| Compound | Symmetry | Case | Functional | Remark | Result |
|---|---|---|---|---|---|
| Ru2B3 | P63/mmc | (11-20)-oriented single crystal, current direction [1-100], completely diffuse boundary scattering at the surfaces | r2SCAN + a Boltzmann size-effect model | not checked against measurements; its bulk resistivity comes from a calculation that missed its lab check | thin-film resistivity at 295 K (5 nm thick) 24.7 μΩ cm; thin-film resistivity at 295 K (10 nm thick) 14.4 μΩ cm; thin-film resistivity at 295 K (20 nm thick) 9.13 μΩ cm |
| SrAu5 | P6/mmm | (11-20) top surface, current along [0001], single crystal with fully diffuse surfaces | r2SCAN + a Boltzmann size-effect model | not checked against measurements; its bulk resistivity comes from a calculation that missed its lab check | thin-film resistivity at 295 K (5 nm thick) 14.8 μΩ cm; thin-film resistivity at 295 K (10 nm thick) 11.5 μΩ cm; thin-film resistivity at 295 K (20 nm thick) 9.89 μΩ cm |
| anti-rutile Ti2N | - | (111) single crystal, in-plane transport perpendicular to [10-1], fully diffuse surface scattering (p = 0) | r2SCAN + a Boltzmann size-effect model | not checked against measurements; its bulk resistivity comes from a calculation that missed its lab check | thin-film resistivity at 295 K (5 nm thick) 55.0 μΩ cm; thin-film resistivity at 295 K (10 nm thick) 44.0 μΩ cm; thin-film resistivity at 295 K (20 nm thick) 38.5 μΩ cm |
| D022 Al3Hf | I4/mmm | (111) top surface, current in that plane and perpendicular to [1-10], single crystal with fully diffuse surfaces, D022 structure | r2SCAN + a Boltzmann size-effect model | not checked against measurements; its bulk resistivity comes from a calculation that missed its lab check | thin-film resistivity at 295 K (5 nm thick) 24.3 μΩ cm; thin-film resistivity at 295 K (10 nm thick) 17.5 μΩ cm; thin-film resistivity at 295 K (20 nm thick) 13.7 μΩ cm |
| L12 Ru3Nb | - | (110) single crystal, in-plane transport perpendicular to [001], fully diffuse surface scattering (p = 0) | r2SCAN + a Boltzmann size-effect model | not checked against measurements; its bulk resistivity comes from a calculation that missed its lab check | thin-film resistivity at 295 K (5 nm thick) 17.5 μΩ cm; thin-film resistivity at 295 K (10 nm thick) 15.2 μΩ cm; thin-film resistivity at 295 K (20 nm thick) 14.0 μΩ cm |
| CrB-type NiB | - | (101) single crystal, in-plane transport perpendicular to [10-1], fully diffuse surface scattering (p = 0) | r2SCAN + a Boltzmann size-effect model | not checked against measurements; its bulk resistivity comes from a calculation that missed its lab check | thin-film resistivity at 295 K (5 nm thick) 21.1 μΩ cm; thin-film resistivity at 295 K (10 nm thick) 15.6 μΩ cm; thin-film resistivity at 295 K (20 nm thick) 12.5 μΩ cm |
| tetragonal YC2 | I4/mmm | averaged over orientations, single crystal with fully diffuse surfaces | r2SCAN+SOC + a Boltzmann size-effect model | not checked against measurements; its bulk resistivity comes from a calculation that missed its lab check | thin-film resistivity at 295 K (5 nm thick) 25.7 μΩ cm; thin-film resistivity at 295 K (10 nm thick) 20.3 μΩ cm; thin-film resistivity at 295 K (20 nm thick) 17.5 μΩ cm; thin-film resistivity at 295 K (50 nm thick) 16.0 μΩ cm |
| niccolite (NiAs) | - | (11-20)-oriented single crystal, current direction [0001], completely diffuse boundary scattering at the surfaces | r2SCAN + a Boltzmann size-effect model | not checked against measurements; its bulk resistivity comes from a calculation that missed its lab check; the lattice has imaginary phonons at 295 K in one or more functionals | thin-film resistivity at 295 K (5 nm thick) 23.2 μΩ cm; thin-film resistivity at 295 K (10 nm thick) 18.4 μΩ cm; thin-film resistivity at 295 K (20 nm thick) 15.9 μΩ cm |
| CaF2-type NiSi2 | - | single-crystalline, specularity parameter p = 0, average over crystal orientations | RPBE + a Boltzmann size-effect model | not checked against measurements; its bulk resistivity comes from a calculation that missed its lab check | thin-film resistivity at 295 K (5 nm thick) 24.1 μΩ cm; thin-film resistivity at 295 K (10 nm thick) 18.0 μΩ cm; thin-film resistivity at 295 K (20 nm thick) 14.7 μΩ cm; thin-film resistivity at 295 K (50 nm thick) 12.7 μΩ cm |
| TiB | Pnma | (011) top surface, current in that plane and perpendicular to [01-1], single crystal with fully diffuse surfaces | r2SCAN + a Boltzmann size-effect model | not checked against measurements; its bulk resistivity comes from a calculation that missed its lab check | thin-film resistivity at 295 K (5 nm thick) 47.8 μΩ cm; thin-film resistivity at 295 K (10 nm thick) 36.8 μΩ cm; thin-film resistivity at 295 K (20 nm thick) 31.0 μΩ cm |
| Au2Nb | P6/mmm | (0001) single crystal, in-plane transport perpendicular to [11-20], fully diffuse surface scattering (p = 0) | PBEsol + a Boltzmann size-effect model | not checked against measurements; its bulk resistivity comes from a calculation that missed its lab check; the phonons aren't converged; the lattice has imaginary phonons at 295 K in one or more functionals | thin-film resistivity at 295 K (5 nm thick) 47.4 μΩ cm; thin-film resistivity at 295 K (10 nm thick) 36.7 μΩ cm; thin-film resistivity at 295 K (20 nm thick) 30.5 μΩ cm |
| B1 NbC | - | (001)-oriented single crystal, current direction [110], completely diffuse boundary scattering at the surfaces | r2SCAN + a Boltzmann size-effect model | not checked against measurements; its bulk resistivity comes from a calculation that missed its lab check | thin-film resistivity at 295 K (5 nm thick) 28.7 μΩ cm; thin-film resistivity at 295 K (10 nm thick) 26.6 μΩ cm; thin-film resistivity at 295 K (20 nm thick) 25.6 μΩ cm |
| ZrP | Fm-3m | (001) top surface, current in that plane and perpendicular to [110], single crystal with fully diffuse surfaces | r2SCAN + a Boltzmann size-effect model | not checked against measurements; its bulk resistivity comes from a calculation that missed its lab check | thin-film resistivity at 295 K (5 nm thick) 32.9 μΩ cm; thin-film resistivity at 295 K (10 nm thick) 30.3 μΩ cm; thin-film resistivity at 295 K (20 nm thick) 29.0 μΩ cm |
| Be2Cu | Fd-3m | single-crystalline, specularity parameter p = 0, average over crystal orientations | RPBE + a Boltzmann size-effect model | not checked against measurements; its bulk resistivity comes from a calculation that missed its lab check | thin-film resistivity at 295 K (5 nm thick) 16.8 μΩ cm; thin-film resistivity at 295 K (10 nm thick) 11.6 μΩ cm; thin-film resistivity at 295 K (20 nm thick) 8.65 μΩ cm; thin-film resistivity at 295 K (50 nm thick) 6.69 μΩ cm |
| CuPt7 | Fm-3m | (001)-oriented single crystal, current direction [110], completely diffuse boundary scattering at the surfaces | r2SCAN + a Boltzmann size-effect model | not checked against measurements; its bulk resistivity comes from a calculation that missed its lab check | thin-film resistivity at 295 K (5 nm thick) 15.2 μΩ cm; thin-film resistivity at 295 K (10 nm thick) 12.7 μΩ cm; thin-film resistivity at 295 K (20 nm thick) 11.2 μΩ cm |
| alpha-ThSi2-type LaSi2 | - | single-crystalline, specularity parameter p = 0, average over crystal orientations | r2SCAN + a Boltzmann size-effect model | not checked against measurements; its bulk resistivity comes from a calculation that missed its lab check | thin-film resistivity at 295 K (5 nm thick) 37.2 μΩ cm; thin-film resistivity at 295 K (10 nm thick) 29.9 μΩ cm; thin-film resistivity at 295 K (20 nm thick) 26.2 μΩ cm; thin-film resistivity at 295 K (50 nm thick) 24.1 μΩ cm |
| Ni2Si | Pnma | averaged over orientations, single crystal with fully diffuse surfaces | PBEsol + a Boltzmann size-effect model | not checked against measurements; its bulk resistivity comes from a calculation that missed its lab check | thin-film resistivity at 295 K (5 nm thick) 29.0 μΩ cm; thin-film resistivity at 295 K (10 nm thick) 23.2 μΩ cm; thin-film resistivity at 295 K (20 nm thick) 20.2 μΩ cm; thin-film resistivity at 295 K (50 nm thick) 18.5 μΩ cm |
| Cu2CaSi2 | I4/mmm | single-crystalline, specularity parameter p = 0, average over crystal orientations | PBEsol + a Boltzmann size-effect model | not checked against measurements; its bulk resistivity comes from a calculation that missed its lab check | thin-film resistivity at 295 K (5 nm thick) 19.7 μΩ cm; thin-film resistivity at 295 K (10 nm thick) 14.3 μΩ cm; thin-film resistivity at 295 K (20 nm thick) 11.3 μΩ cm; thin-film resistivity at 295 K (50 nm thick) 9.51 μΩ cm |
| ScGe2 | Cmcm | (001)-oriented single crystal, current direction [100], completely diffuse boundary scattering at the surfaces | r2SCAN + a Boltzmann size-effect model | not checked against measurements; its bulk resistivity comes from a calculation that missed its lab check | thin-film resistivity at 295 K (5 nm thick) 38.8 μΩ cm; thin-film resistivity at 295 K (10 nm thick) 29.0 μΩ cm; thin-film resistivity at 295 K (20 nm thick) 23.8 μΩ cm |
| Al8Mo3 | C2/m | (010) top surface, current along [100], single crystal with fully diffuse surfaces | r2SCAN + a Boltzmann size-effect model | not checked against measurements; its bulk resistivity comes from a calculation that missed its lab check; it has a gap in HSE06, so may be no metal | thin-film resistivity at 295 K (5 nm thick) 490 μΩ cm; thin-film resistivity at 295 K (10 nm thick) 358 μΩ cm; thin-film resistivity at 295 K (20 nm thick) 278 μΩ cm |
| Ca2Pd3Ge | R-3m | averaged over orientations, single crystal with fully diffuse surfaces | r2SCAN + a Boltzmann size-effect model | not checked against measurements; its bulk resistivity comes from a calculation that missed its lab check | thin-film resistivity at 295 K (5 nm thick) 36.4 μΩ cm; thin-film resistivity at 295 K (10 nm thick) 26.0 μΩ cm; thin-film resistivity at 295 K (20 nm thick) 20.2 μΩ cm; thin-film resistivity at 295 K (50 nm thick) 16.6 μΩ cm |
| Li2RhAl | F-43m | (110) top surface, current along [1-10], single crystal with fully diffuse surfaces | r2SCAN + a Boltzmann size-effect model | not checked against measurements; its bulk resistivity comes from a calculation that missed its lab check | thin-film resistivity at 295 K (5 nm thick) 12.8 μΩ cm; thin-film resistivity at 295 K (10 nm thick) 10.3 μΩ cm; thin-film resistivity at 295 K (20 nm thick) 8.88 μΩ cm |
| Ta2Si | I4/mcm | (111) top surface, current in that plane and perpendicular to [10-1], single crystal with fully diffuse surfaces | r2SCAN + a Boltzmann size-effect model | not checked against measurements; its bulk resistivity comes from a calculation that missed its lab check | thin-film resistivity at 295 K (5 nm thick) 59.6 μΩ cm; thin-film resistivity at 295 K (10 nm thick) 49.5 μΩ cm; thin-film resistivity at 295 K (20 nm thick) 44.6 μΩ cm |
| PdY | Cmcm | (001) single crystal, in-plane transport perpendicular to [100], fully diffuse surface scattering (p = 0) | r2SCAN + a Boltzmann size-effect model | not checked against measurements; its bulk resistivity comes from a calculation that missed its lab check | thin-film resistivity at 295 K (5 nm thick) 62.9 μΩ cm; thin-film resistivity at 295 K (10 nm thick) 45.5 μΩ cm; thin-film resistivity at 295 K (20 nm thick) 35.8 μΩ cm |
| NiSi | Pmmn | averaged over crystal orientations, single-crystalline, specularity p = 0, a axis shorter than b | RPBE + a Boltzmann size-effect model | not checked against measurements; its bulk resistivity comes from a calculation that missed its lab check | thin-film resistivity at 295 K (5 nm thick) 23.5 μΩ cm; thin-film resistivity at 295 K (10 nm thick) 17.4 μΩ cm; thin-film resistivity at 295 K (20 nm thick) 14.0 μΩ cm; thin-film resistivity at 295 K (50 nm thick) 12.0 μΩ cm |
| Zn5Ca | P6/mmm | (10-11) single crystal, in-plane transport perpendicular to [-12-10], fully diffuse surface scattering (p = 0) | r2SCAN + a Boltzmann size-effect model | not checked against measurements; its bulk resistivity comes from a calculation that missed its lab check | thin-film resistivity at 295 K (5 nm thick) 33.5 μΩ cm; thin-film resistivity at 295 K (10 nm thick) 22.4 μΩ cm; thin-film resistivity at 295 K (20 nm thick) 16.8 μΩ cm |
| Os2LaSi2 | I4/mmm | (110) single crystal, in-plane transport perpendicular to [1-11], fully diffuse surface scattering (p = 0) | r2SCAN + a Boltzmann size-effect model | not checked against measurements; its bulk resistivity comes from a calculation that missed its lab check | thin-film resistivity at 295 K (5 nm thick) 38.3 μΩ cm; thin-film resistivity at 295 K (10 nm thick) 30.4 μΩ cm; thin-film resistivity at 295 K (20 nm thick) 26.4 μΩ cm |
| C40 NbSi2 | - | (11-20) single crystal, in-plane transport perpendicular to [0001], fully diffuse surface scattering (p = 0) | r2SCAN + a Boltzmann size-effect model | not checked against measurements; its bulk resistivity comes from a calculation that missed its lab check | thin-film resistivity at 295 K (5 nm thick) 63.9 μΩ cm; thin-film resistivity at 295 K (10 nm thick) 51.2 μΩ cm; thin-film resistivity at 295 K (20 nm thick) 45.0 μΩ cm |
| AlNb2C MAX phase | P63/mmc | (10-10) single crystal, in-plane transport perpendicular to [-12-10], fully diffuse surface scattering (p = 0) | r2SCAN + a Boltzmann size-effect model | not checked against measurements; its bulk resistivity comes from a calculation that missed its lab check | thin-film resistivity at 295 K (5 nm thick) 104 μΩ cm; thin-film resistivity at 295 K (10 nm thick) 82.4 μΩ cm; thin-film resistivity at 295 K (20 nm thick) 70.6 μΩ cm |
| Ni2SrGe | P63/mmc | (11-20)-oriented single crystal, current direction [1-100], completely diffuse boundary scattering at the surfaces | r2SCAN + a Boltzmann size-effect model | not checked against measurements; its bulk resistivity comes from a calculation that missed its lab check | thin-film resistivity at 295 K (5 nm thick) 14.8 μΩ cm; thin-film resistivity at 295 K (10 nm thick) 11.5 μΩ cm; thin-film resistivity at 295 K (20 nm thick) 9.60 μΩ cm |
| Co2CaSi2 | I4/mmm | (101) single crystal, in-plane transport perpendicular to [010], fully diffuse surface scattering (p = 0) | r2SCAN + a Boltzmann size-effect model | not checked against measurements; its bulk resistivity comes from a calculation that missed its lab check | thin-film resistivity at 295 K (5 nm thick) 21.7 μΩ cm; thin-film resistivity at 295 K (10 nm thick) 15.3 μΩ cm; thin-film resistivity at 295 K (20 nm thick) 11.9 μΩ cm |
| InPdLu | P-62m | (0001) single crystal, in-plane transport perpendicular to [11-20], fully diffuse surface scattering (p = 0) | r2SCAN + a Boltzmann size-effect model | not checked against measurements; its bulk resistivity comes from a calculation that missed its lab check; the phonons aren't converged | thin-film resistivity at 295 K (5 nm thick) 66.5 μΩ cm; thin-film resistivity at 295 K (10 nm thick) 61.4 μΩ cm; thin-film resistivity at 295 K (20 nm thick) 58.7 μΩ cm |